According to PBEsol, TiGeAs [No. 129] has a theoretical density of 6.69 g cm⁻³, an energy relative to the most stable decomposition products of 32 meV atom⁻¹ and a DOS at the Fermi level of 0.37 per eV per atom.